crystal & symmetry & case & functional & remark & result \\
\hline
α-cristobalite SiO2(101) surface with 4.9 single silanol groups per nm² & - & Si atom (bonded to 2 F, and to O of the surface) of intact adsorbed SiF2, coverage 0.61 per nm² & PBEsol ΔSCF on r²SCAN+rVV10 geometries & not checked against measurements; at best metastable, as a reacted form is lower & Si 2p3/2 CLS relative to Si coordinated to 2 F in an isolated SiF2 molecule -1.80 eV \\
interstitial C at the Σ3 (111)[1-10] STGB in CsCl-structured NiAl & - & 7.04 solute atoms per nm² & LAK + Landauer transport & the same calculation in r2SCAN missed its lab check on pure metals' clean boundaries; may not be converged & solute-induced increase in specific grain boundary resistance 0.389 fΩ m²; areal resistance 1.11 fΩ m²; R̄ 54.4 %; Landauer conductance per unit area 0.4914 ×10¹⁵ S/m² \\
amorphous InGaZnO4 cooled from the melt at 270 K/ps & - & O atom (neighbours Ga at 1.82 Å (which has 5 O), Ga at 1.85 Å (4 O), In at 2.30 Å (6 O), In at 2.62 Å (6 O)), defect-free, quenched sample 2, 1 eV broadening, energy scale calibrated to ZnO's measured peak & LAK with a full core hole on r²SCAN geometries & such values missed their lab check; a learned potential made the glass & onset energy of the oxygen K-edge NEXAFS spectrum at the 0.25 Mb level 532.65 eV; intensity-weighted mean energy of the O K-edge absorption (528–548 eV) 538.54 eV; O K-edge absorption peak energy (single peak) 536.7 eV \\
a-In–Ga–Zn–O with cation ratio In:Ga:Zn = 2:1:1 & - & In atom (bonded to 6 O at 2.11 to 2.39 Å), defect-free, quenched sample 4 & DFT-r2SCAN & such values missed their lab check, which had only other elements; a learned potential made the glass; the sign means little, as η is near 1 & ¹¹⁵In quadrupolar coupling constant C_Q -163 MHz; electric-field-gradient (EFG) asymmetry η 0.94 \\
surface reaction AlI* ⟶ Al* + I* on the Al/Co-terminated CoAl(110) slab & - & - & rev-vdW-DF2 & this method missed its lab check; an earlier saddle may be higher & activation energy from the adsorbed reactant 0.39 eV; ETS relative to the gas-phase reactant -2.69 eV \\
amorphous Al2O3 with 7.2 OH/nm² & - & reaction Mo(C6H6)2 → Mo(C6H6)* + C6H6 at a full inhibitor layer of acetic acid (bound by AcOH + OH* → C2H3O2* + H2O; 5.4 per nm²), 1.11 nm² cell, gas at 10 Pa & transition-state theory on r²SCAN+rVV10 & not checked against measurements; a structure isn't fully relaxed; from a constrained structure, not a true saddle; one patch of a glass that a learned potential made; the reference layer relaxed to a lower form; the separated products may be too high; the slab has a lower form; the true top may be higher; with estimated vibrations & base-10 logarithm of the per-site net rate in s⁻¹ at 150 °C, assuming no competing reactions -39.3; base-10 logarithm of the per-site net rate in s⁻¹ at 250 °C, assuming no competing reactions -31.6; base-10 logarithm of the per-site net rate in s⁻¹ at 350 °C, assuming no competing reactions -26.4 \\
breakdown of CH2NH already adsorbed on copper (111) into CH2* and NH* & - & - & harmonic transition-state theory on optB88-vdW//rev-vdW-DF2 & the same calculation in rev-vdW-DF2 missed its lab check on barriers & log₁₀ of the forward rate constant kf (s⁻¹) at 200 °C -4.6; log₁₀ of the forward rate constant kf (s⁻¹) at 300 °C -1.8; log₁₀ of the forward rate constant kf (s⁻¹) at 400 °C 0.2; lg(k_rev/s⁻¹) at 300 °C, site-normalised, unit coverages 6.2; log10 of the reactive sticking coefficient at 300 °C -11.6 \\
bare Ru(0001) & - & RuO4 adsorbed on a full inhibitor layer of thiophene (bound by thiophene → C4H4S*; 2.5 per nm²), 1.57 nm² cell & r²SCAN+rVV10 & - & shortest distance from the molecule's O to the surface's Ru 1.99 Å; precursor Ru height relative to the top of the undisturbed layer (highest heavy atom) 0.8 Å; sum of the Bader net atomic charges over the adsorbed molecule -1.18 e \\
the reaction cyclo[C(CCH)CCHCHCH]* → cyclo[C(C)CCHCHCH]* + CH* on Ni/Si-terminated NiSi(111) & - & - & harmonic transition-state theory on rev-vdW-DF2 & this method missed its lab check on barriers; the surface itself rearranges; a much lower path may exist & lg(k_rev/s⁻¹) at 300 °C, site-normalised, unit coverages -0.9 \\
Ir(MeCp)(chd) adsorbed on Ir(111) precovered with 7.4 O per nm² & - & 1.61 nm² cell, chd: 1,3-cyclohexadiene & RPBE//rev-vdW-DF2 & the same calculation in rev-vdW-DF2 missed its lab check on clean surfaces; an adsorbed state may be short-lived & adsorption energy ΔE_ads (exothermic negative) 0.58 eV; adsorption energy relative to that on the clean surface (positive = destabilized) 0.04 eV \\
silicon & - & vanadium at an interstitial site, charge +1, spin 2, about D2d symmetry, nucleus: Si with 4 Si at 2.35 to 2.36 Å, 6.1 Å from the atom with the most spin, mean of 8 alike & DFT-HSE06 & the ground state is unsure & Voronoi atomic spin population ρ 0.006 electrons; PAW-sphere s spin population of the atom 0.001 electrons; spin-up minus spin-down p occupation in the atom's PAW sphere 0.002 electrons \\
a-In–Ga–Zn–O with cation ratio In:Ga:Zn = 1:4:1 & - & O atom (bonded to 2 Ga and 1 Zn; 3.47 Å from the defect) at an O vacancy holding one H (charge +1; as H on metal; the missing O was bonded to 3 Ga; nearest metals Ga at 1.8 Å, Ga at 2.0 Å, Ga at 2.2 Å, Ga at 3.1 Å and Zn at 3.1 Å) & DFT-r2SCAN & not checked against measurements; a learned potential made the glass; without the cell's charged background, about 0.2 eV higher per unit of positive charge; with the core hole its sign may differ & O 1s binding energy shift without final-state effects, relative to the O average in the defect-free film -0.69 eV; initial-state contribution to the O 1s binding energy shift, referenced to the same atom with no defect present -0.06 eV \\
monoclinic hafnium oxide & - & nitrogen at an interstitial site (N(i)), charge +3, C1 symmetry, local vibrational mode: the 3rd highest of 3 & DFT-r2SCAN & - & modal KE fraction (O neighbour, 1.26 Å from defect N) 0.45; modal KE fraction (O neighbour, 1.28 Å from defect N) 0.42; proportion of the vibrational mode's kinetic energy localised on the nitrogen of the defect 0.10 \\
free pair of neutral argon and cadmium atoms & - & lowest electronic state found, relative to the separate atoms & scalar-relativistic r²SCAN & not checked against measurements & interaction potential at an internuclear distance of 3.5 Å 0.026 eV \\
the gas-phase reaction [BCl2(SH)]2 → 2 BCl2(SH) & - & - & CCSD(T)//PBE0-D3(BJ) & not checked against measurements & Δ_dissH(298 K) -2.6 kJ/mol \\
the reaction CHNH2* → NH2* + CH* on Al-terminated Al3Ta(110) & - & - & optB88-vdW//rev-vdW-DF2 & the same calculation in rev-vdW-DF2 missed its lab check & activation energy from the adsorbed reactant 0.63 eV \\
hexagonal Al5W & P6322 & 0.2 at.% excess Al & r²SCAN + dilute-defect thermodynamics & this method missed its lab check on diffusion in compounds; a lower path may exist & total effective activation energy Q for diffusion perpendicular to the c axis by the W antisite/vacancy defect pair at 300 °C, sum of formation and migration terms 6.70 eV; effective activation energy for divacancy-mediated diffusion in the basal plane at 300 °C (formation + migration) 6.05 eV \\
tetragonal vanadium trialuminide & I4/mmm & native vanadium interstitial, D022 structure & LAK + defect scattering theory & not checked against measurements; only the initial slope, as a whole at.% may add far less; may not be converged with the cell's size; a host atom left its site as it relaxed & direction-averaged residual resistivity per atomic percent in the dilute limit 443 μΩ cm per at.% \\
the reaction NbH3Cp2* → NbH3(Cp)* + (Cp)* on Si-terminated NbSi2(10-12) & - & - & harmonic transition-state theory on rev-vdW-DF2 & this method missed its lab check on barriers; the surface itself rearranges & lg(k_rev/s⁻¹) at 300 °C, site-normalised, unit coverages -3.5 \\
rutile-phase TiO2 containing 2 Lu in place of Ti and 1 vacant O site per 16 formula units & - & lowest arrangement found, stress-free, space group P1, the ideal rutile cell's axes a ≤ b, single domain at 0 K and fixed strain & DFT (LDA) & the same calculation in r2SCAN+rVV10 missed its lab check; the rutile cell can't hold a distortion that may lower it; the cell is polar, so this may be a frozen ferroelectric's response; undoped rutile TiO2 comes out much too soft & secant permittivity along c between ±1 MV/cm 213; electric polarisation induced by a 1 MV/cm field in the less polarisable sense of the c axis 13.99 μC cm⁻²; energy-storage density W at E = 1 MV/cm (E ∥ c, stiffer polarity) 6.26 J/cm³; electric polarisation induced by a 1 MV/cm field in the more polarisable sense of the c axis 23.58 μC cm⁻²; dielectric energy storage density at 1 MV/cm along the more polarizable of the +c and −c directions 10.27 J/cm³ \\
gaseous InH3(NMe3) & - & name: trihydrido(trimethylamine)indium & binary-encounter-Bethe (BEB) theory on Hartree-Fock orbitals with an ωB97M-V threshold & not checked against measurements & ⟨σ_ion v⟩ for Maxwellian electrons at kT_e = 2 eV 4.9e-16 m³/s; ⟨σ_ion v⟩ for Maxwellian electrons at kT_e = 3 eV 3.6e-15 m³/s; ⟨σ_ion v⟩ for Maxwellian electrons at kT_e = 5 eV 2.2e-14 m³/s; ⟨σ_ion v⟩ for Maxwellian electrons at kT_e = 10 eV 1.1e-13 m³/s \\
GaN (P63mc) with Si on 6.25% of the Ga sites (2.7×10²¹ cm⁻³) & - & periodic array of neutral dopants, at the undoped r2SCAN lattice, no spin-orbit coupling & DFT-r2SCAN & the same calculation in HSE06 missed its lab check & increase in the optical gap ΔEg,opt (undoped host, rigid bands, equal electron density) 2.209 eV; optical effective mass m*_opt from rigidly filling the undoped host's conduction band with as many electrons 0.638 m₀; unscreened plasma energy of the undoped host in the rigid-band approximation at the same electron concentration 2.44 eV \\
clean GaN(0001)-(2×2) surface with Ga adatoms & - & reaction HCl(g) → Cl* + H* (dissociative adsorption; Cl goes to the Ga adatom and H to the Ga rest atom) at an adatom and the nearest rest atom (bare Ga and bare Ga), 1.05 nm² cell & r²SCAN+rVV10 & - & zero-point correction to E_ads before reaction 0.03 eV; ΔZPE of reaction (separated reactants → product) 0.05 eV \\
gas-phase reaction TiCl3(NEtMe) → TiCl3(NHMe) + C2H4 & - & - & transition-state theory on ωB97M(2)//PBE0-D3(BJ) & not checked against measurements & log10 of the high-pressure-limit rate constant in s⁻¹ at 200 °C -19.0; log10 of the high-pressure-limit rate constant in s⁻¹ at 300 °C -13.3; log10 of the high-pressure-limit rate constant in s⁻¹ at 400 °C -9.2 \\